{"compound": "AgAlO2", "space_group": "I-42d", "method": "vdW-DF2", "formation energy from the elements [eV per atom]": -2.3}
{"compound": "Pt8 Re1", "space_group": "I4/mmm, tetragonal", "method": "rev-vdW-DF2", "average volume per atom [Å³/atom]": 15}
{"compound": "ZrIr2In", "space_group": "I4/mmm", "method": "DFT (LDA)", "DOS within ~0.2 eV of E_F [states/eV per atom]": 0.257, "avg. Fermi velocity v_F [10⁵ m/s]": 8.106}
{"compound": "Br2 Li1 Tl1", "space_group": "Cmcm, orthorhombic", "method": "DFT-r2SCAN", "unit cell dimension a [Å]": 4.277, "b lattice parameter [Å]": 14.88, "cell length c [Å]": 7.535, "density [g/cm^3]": 5.142, "average nearest-neighbor distance [Å]": 2.732}
{"compound": "TaPd2", "space_group": "Immm", "system": "+1.2% biaxial strain in the (001) plane", "method": "DFT-r2SCAN", "remark": "doubtful: the average over energy may be far from the value at the Fermi level itself, and can even change the other way", "DOS within ~0.2 eV of E_F [states/eV per atom]": 0.568}
{"compound": "Co1 Ni1 Zr2", "space_group": "P2₁/m, monoclinic", "system": "-0.5% (001) biaxial strain", "method": "DFT-r2SCAN", "softest optical mode frequency at q = 0 (negative if unstable) [1/cm]": 91.95}
{"compound": "Hg6 S5 Se1", "space_group": "P3m1, trigonal", "method": "DFT-r2SCAN", "density [g/cm^3]": 7.503, "average nearest-neighbor distance [Å]": 2.575, "unit cell dimension a [Å]": 4.220, "cell length c [Å]": 20.70, "avg. NN distance at the Hg site (4 neighbors) [Å]": 2.586}
{"compound": "Ga1 Ir1 Ru1 V1", "space_group": "F4̄3m, cubic", "system": "1.5 GPa", "method": "DFT-r2SCAN", "softest optical mode frequency at q = 0 (negative if unstable) [1/cm]": 194.9}